| compound | space group | case | method | result |
|---|---|---|---|---|
| Ti2Ta3Nb3C4 | P3m1 | -0.5% uniaxial strain along [0001] | PBEsol | DOS within ~0.4 eV of EF 0.579 states/eV per atom; total energy per atom referenced to zero strain 0.351 meV atom⁻¹; axial stress under uniaxial loading (tensile positive) -1.901 GPa |
| TlIn | P4/mmm | - | LDA | DOS within ~0.4 eV of EF 0.466 states/eV per atom; ΔE vs. R3̄m order 1.789 meV atom⁻¹ |
| W₅Mo₂N₇ | P6̄m2, no. 187 | [0001] axis strained uniaxially by +2% | PBEsol | DOS within ~0.4 eV of EF 0.528 states/eV per atom; total energy per atom referenced to zero strain 6.817 meV atom⁻¹; axial stress under uniaxial loading (tensile positive) 10.88 GPa |
| HfSiCSn | Cm | at 0.5 GPa | r2SCAN | DOS within ~0.4 eV of EF 0.423 states/eV per atom |
| TaNbN2 | Cm | +2.4% uniaxial strain along [001] | PBEsol | DOS within ~0.4 eV of EF 0.135 states/eV per atom; total energy per atom referenced to zero strain 8.624 meV atom⁻¹; axial stress under uniaxial loading (tensile positive) 10.19 GPa |
| MnZnPI | Cm | - | BLYP | DOS within ~0.4 eV of EF 0.200 states/eV per atom; highest spin magnetic moment among all atomic sites 4.215 μ_B |
| TaSiC₂ | P3m1, no. 156 | P3m1 chemical order, 12% hetero-pairs | PBE | DOS within ~0.4 eV of EF 0.219 states/eV per atom |
| Co₂Ni₃Si₁₀ | Immm, no. 71 | [010] axis strained uniaxially by +0.8% | optB88-vdW | DOS within ~0.4 eV of EF 0.170 states/eV per atom |
| HfTaN₂ | Amm2, no. 38 | [001] axis strained uniaxially by +3% | r2SCAN | DOS within ~0.4 eV of EF 0.304 states/eV per atom; total energy per atom referenced to zero strain 15.12 meV atom⁻¹; axial stress under uniaxial loading (tensile positive) 14.46 GPa |
| Hf₃Zr₂TiN₆ | C2/m, no. 12 | +3.6% strain along [001], no Poisson relaxation | r2SCAN | DOS within ~0.4 eV of EF 0.322 states/eV per atom; axial stress under uniaxial loading (tensile positive) 15.02 GPa |
| ordered PtGe₀.₁₂₅Si₀.₈₇₅ | Pm, no. 6 | under biaxial strain of -2.25% in the (010) plane | revTPSS | DOS within ~0.4 eV of EF 0.241 states/eV per atom |
| Ir2Co3AgAl6 | P-3m1 | - | revPBE | DOS within ~0.4 eV of EF 0.443 states/eV per atom |